When LuSe₂Br₂ (P-1) is calculated with r2SCAN+rVV10, the formation energy from the elements is -1.37 eV atom⁻¹.
When SrPt₃Cu₂ (P6/mmm) is calculated with r2SCAN meta-GGA, the interband imaginary permittivity ε″ at 3 eV is 12 and the interband imaginary permittivity ε″ at 5 eV is 4.7.
When Na₂CeSbTe₄ (P2/m) is calculated with r2SCAN+rVV10, the μ_Ce is 1.04 μB.
When Ba₂Ag₅Ga₅ (Amm2) is calculated with r2SCAN meta-GGA, the formation energy from the elements is -0.30 eV atom⁻¹.
We ran r2SCAN meta-GGA on Hf3Rh2Ir (P-3m1) and found that its volume is 17.3 Å³/atom.
When Cu₄(PO₄)₃ (P-1) is calculated with r2SCAN shifted to the HSE06 gap, the RI at 589 nm (close to the ab-plane normal) is 1.69, the 589 nm refractive index along an indicatrix axis inclined at 24° to b is 2.35 and the real part of the refractive index at 589 nm with the electric field 25° off the a axis is 2.26.
We ran r2SCAN+rVV10 on C8H18N8O4S2 (P21/c) and found that its n-type DOS effective mass is 7.7 m0, its 300 K effective density of conduction-band states NC is 5.4e+20 cm^-3, its energy separation between the two lowest conduction bands is 0.00 eV, its mh* is 5.3 m0, its hole density-of-states effective mass is 6.7 m0 and its effective density of states at the valence band edge at 300 K is 4.4e+20 cm^-3.
When Pb4SeBr6 (Imm2) is calculated with r2SCAN+rVV10 shifted to the HSE06 gap, the computed absorption onset relative to the band gap is 0.10 eV, the lowest photon energy with direct absorption coefficient α_dir ≥ 10 μm⁻¹ is 3.28 eV, the 589 nm absorption coefficient due to k-conserving transitions is 0.00 per μm and the ideal solar conversion efficiency of a 0.5 micron thick PV cell without phonon-assisted absorption is 6.7 %.
We ran r2SCAN meta-GGA on Zr₅Ni₂Al (I4/mmm) and found that its total magnetic moment per atom is 0.00 μB per atom.
When Y₂Pt₆Ge (P-3m1) is calculated with r2SCAN meta-GGA, the EFG Vzz (Y) is 2.66 ×10²¹ V/m², the quadrupole asymmetry parameter for yttrium is 0.00, the EFG Vzz (Ge) is -7.29 ×10²¹ V/m², the quadrupole asymmetry parameter for germanium is 0.00, the Ge quadrupolar coupling magnitude is 34.5 MHz and the highest nuclear quadrupole resonance frequency of germanium is 5.76 MHz.
We ran r2SCAN meta-GGA on ScZr₃Mo₈ (R3m) and found that its colour parameter L* is 85, its a* (CIELAB colour) is -2, its b* (CIELAB color) is 3 and its C*ab is 3.
We ran r2SCAN+rVV10 on AcSeI (P4/nmm) and found that its formation energy from the elements is -2.09 eV atom⁻¹.